## double half-Heusler Ti<sub>2</sub>Ni<sub>2</sub>InSb
r²SCAN shifted to the HSE06 gap results
calculated energy difference ΔE (absorption onset minus band gap): 0.24 eV
lowest photon energy with direct absorption coefficient α<sub>dir</sub> ≥ 10 μm⁻¹: 1.30 eV
α<sub>direct</sub> at λ = 589 nm: 69 per μm
photovoltaic efficiency limit of a 0.5 μm film from direct optical transitions: 15.6 %

## Sr3CoTaO7 [Fmm2]
r²SCAN+U shifted to the HSE06 gap results
calculated energy difference ΔE (absorption onset minus band gap): 0.59 eV
lowest photon energy with direct absorption coefficient α<sub>dir</sub> ≥ 10 μm⁻¹: 3.78 eV
α<sub>direct</sub> at λ = 589 nm: 0.00 per μm
photovoltaic efficiency limit of a 0.5 μm film from direct optical transitions: 7.6 %